Calculated properties

At the PBEsol on HSE06 geometries level, the selenium–vacancy complex (Se_P–V_P) in zinc-blende indium phosphide (F4̄3m, #216) (charge +1, spin 1/2, about C1 symmetry, nucleus: P with 4 In at 2.54 to 2.57 Å, 6.46 Å from the atom with the most spin) (remark: this charge is never the stable one; the isotropic part lacks core polarization; in a test radical the isotropic part was over 25% off the all-electron value) shows a ³¹P Fermi contact hyperfine constant of 134 MHz and an axial hyperfine parameter b of phosphorus-31 (with A∥ = a + 2b) of 16.0 MHz.

At the r²SCAN on HSE06 geometries level, the nitrogen–oxygen complex (N_P–O_P) in zinc-blende gallium phosphide (charge 0, spin 1/2, about Cs symmetry, nucleus: P with 4 Ga at 2.35 to 2.38 Å, 5.51 Å from the atom with the most spin) (remark: the isotropic part lacks core polarization) shows a ³¹P Fermi contact hyperfine constant of 43.9 MHz and an axial hyperfine parameter b of phosphorus-31 (with A∥ = a + 2b) of 4.33 MHz.